| formula | space group | system | theory | remark | result |
|---|---|---|---|---|---|
| Sc3In2N5 | Immm | - | MACE-MPA-0 (machine-learned potential) | - | cell volume per atom 12 Å³/atom |
| LaSiGeTaO8 | I-4m2 | (100) surface plane, t_film = 3.5 Å | PBE | - | CBM depth below vacuum 4.7 eV |
| Co2PtPd | Cmmm | neutral Pd_Pt defect, periodic cell with 32 atoms | PBE | - | DOS within ~0.4 eV of EF 1.244 states/eV per atom; spin polarization ratio near the Fermi energy -68.32 %; total magnetization of the cell 36.46 Bohr magnetons; highest spin moment of any atom 1.930 Bohr magnetons |
| YRu2Si2 | I4/mmm | Ge_Si defect, 1 of 10 replaced | r2SCAN | - | lattice parameter along the a axis 4.175 Å; unit cell dimension c 9.564 Å; average distance from the dopant site to its 5 nearest neighbors 2.454 Å; volumetric strain based on volume per atom 0.641 % |
| Ga2PAs | P3m1 | In_Ga defect (site 1 of 6), 1 of 18 replaced | PBEsol | - | lattice parameter along the a axis 3.925 Å; unit cell dimension c 19.45 Å; average distance from the dopant site to its 4 nearest neighbors 2.571 Å; volumetric strain based on volume per atom 1.276 % |
| WMoAl10 | P312 | Ga_Al defect (site 3 of 5), 1 of 30 replaced | PBE | - | substitution energy E_sub 0.3 eV |
| rock-salt zirconium(III) nitride | Fm-3m | Sn_Zr defect, 1 of 16 replaced | PBE | - | DOS within ~0.4 eV of EF 0.332 states/eV per atom |
| Sc2Ge2Se5 | P-3m1 | - | PET-OMat-S (machine-learned potential) | doubtful: it includes the strain energy of another functional's geometry | formation energy -1.0 eV/atom |
| CoIrNi2Si8 | R-3m | - | PBE | doubtful: it includes the strain energy of another functional's geometry | formation energy -0.4 eV/atom |
| Ge5Si3 | P1 | neutral Ge_Si defect (site 2 of 3), periodic cell with 32 atoms | HSE06 | - | computed maximum gap around the Fermi energy 1.118 eV; computed HOMO-LUMO gap 1.118 eV |
| Nb3Ga2 | P4/mbm | neutral Ga vacancy, 30-atom cell, Ga-rich | r2SCAN | - | formation energy E_f 3.6 eV |
| Hf2Ga | I4/mcm | (101) surface plane, t_film = 6.2 Å | PBE | - | average nearest-neighbour interatomic distance 2.771 Å; slab thickness between the outermost nuclei 4.520 Å; shortest nearest-neighbor distance 2.715 Å |